Computed values

## BiCaCl6Cs (P312, No. 149)
r2SCAN+rVV10 results
calculated density: 3.04 g/cc
decomposition energy ΔEd (compound minus competing phases): 38 meV atom⁻¹
atomisation energy per atom: 3.51 eV/atom

## PbBi2O4Br2 (I4/mmm)
r2SCAN+rVV10 results
calculated density: 8.64 g/cc
decomposition energy ΔEd (compound minus competing phases): 43 meV atom⁻¹
atomisation energy per atom: 3.67 eV/atom

## B6Ba2MgO12 (P-3m1, No. 164)
r2SCAN meta-GGA results
magnetic moment: 0.0 μ_B/atom

## Ta2ReRu (Fm-3m)
GGA-PBE results
calculated density: 16.64 g/cc
decomposition energy ΔEd (compound minus competing phases): -4 meV atom⁻¹
atomisation energy per atom: 8.08 eV/atom
density of states at the Fermi energy: 0.67 per eV per atom